HSE06 hybrid DFT run on Ti13Ni2 (space group P-1), (010) surface, 12.8 Å film finished: calculated electronic band gap = 0.00 eV
HSE06 hybrid DFT run on AuBi, thin (10-10)-oriented layer, about 12 Å thick, with Sb for the outermost Bi finished: calculated electronic band gap = 0.00 eV
HSE12 run on TiVMo2N4 (11-20) surface (space group No. 187), 4.2 Å film finished: calculated electronic band gap = 0.00 eV
HSE06 hybrid DFT run on La6NiSn2 (111) surface (space group No. 225), 11.7 Å film finished: calculated electronic band gap = 0.00 eV
HSE06 hybrid DFT run on NiCu, (001) film, about 12 Å thick finished: calculated electronic band gap = 0.00 eV
DFT (PBEsol) run on Sc4Ru3Co (space group No. 69) finished: calculated electronic band gap = 0.00 eV
rVV10 run on SrCaCr2O8 (space group C2/m) finished: calculated electronic band gap = 2.73 eV
DFT (PBEsol) run on BaPdP (space group P63/mmc), (11-20) surface, 6.2 Å film finished: calculated electronic band gap = 0.00 eV
HISS run on Ti3MnPd4 (space group P4/mmm) finished: calculated electronic band gap = 0.00 eV
optPBE-vdW run on CsPbBiCl6 (11-20) surface (space group No. 149), 14.6 Å film finished: calculated electronic band gap = 3.58 eV
HSEsol run on NbSn2 (100) surface (space group No. 139), 3.6 Å film finished: calculated electronic band gap = 0.00 eV [experiment: bulk NbSn2 (Fddd): band gap 0 eV (a metal, no gap)]
r2SCAN meta-GGA run on ZnAs2F12 (space group No. 2) finished: calculated electronic band gap = 5.19 eV
HISS run on Cs2Ni3S4 (space group Fmmm), (110) surface, 7.6 Å film finished: calculated electronic band gap = 0.72 eV
DFT-LDA run on Ni5Ge (space group No. 65) finished: calculated electronic band gap = 0.00 eV
HSE06 hybrid DFT run on Gd2CuPtAl8Ge4 (space group No. 12) finished: calculated electronic band gap = 0.00 eV
r2SCAN meta-GGA run on Zn2GaNO2 (space group Cmc21), (100) surface, 9.6 Å film finished: calculated electronic band gap = 1.89 eV